First-principles data

| crystal | space group | system | theory | remark | result |
|---|---|---|---|---|---|
| BeCdSi2P4 | Ama2 | - | DFT (r2SCAN) | - | DOS within ~0.4 eV of E_F 0.110 states/eV per atom |
| SrPtH4 | Immm | Cu_i^0, 36 atoms per supercell, pure elements as reference | AM05 | doubtful: it includes the strain energy of another functional's geometry | ΔE_f 1.29 eV |
| RuNi(11-20) surface | P3m1 | film thickness 5.2 Å | DFT-PBEsol | - | mean nearest-neighbor separation 2.435 Å; geometric slab thickness excluding atomic radii 3.834 Å; minimum distance between any two atoms 2.385 Å |
| LaCoAs2(100) surface | P4/nmm | film thickness 11.7 Å | PET-OMat-S (machine-learned potential) | - | surface energy per unit area 0.79 J m⁻² |
| BaYMnS4 | P2_1/m | Cs_Ba, substituted fraction x = 1/4 | DFT-PBEsol | - | DOS within ~0.4 eV of E_F 0.311 states/eV per atom; spin polarization around the Fermi energy 94.95 %; total magnetic moment per cell 15 μB; largest atomic spin magnetic moment 3.067 μB |
| HfCrAs | P31m | Mo_Cr, substituted fraction x = 1/9 | hybrid DFT (HSE06) | - | substitution energy E_sub -1.13 eV |
| HfZrN2O | I4mm | - | DD-r2SCANH | - | computed maximum gap around the Fermi energy 3.485 eV; computed energy gap between occupied and unoccupied states 3.485 eV |
| ZrSnTe4 | Imma | V_Sn^0, 24 atoms per supercell, pure elements as reference | DFT (r2SCAN) | - | ΔE_f 1.94 eV |